Simulation summary

SrGa2ZrO6 [R32] was studied in HSE06@PBE, where its calculated band-gap energy equals 5.11 eV.